DFT results

PTaF8 (Cmmm), at 1.5 GPa / HSE06@PBE / calculated lowest direct band-gap energy E_dir 4.004 eV